Formula & Symmetry & Case & Functional & Adsorption energy of whole CH4 in r2SCAN [eV] \\
\hline
PtGeS (100) & Pca2$_{1}$ & - & r2SCAN & -0.10 \\
SrRh$_{6}$B$_{4}$ (strontium rhodium boride) & P6/mmm & (10-10) face & r2SCAN & -0.18 \\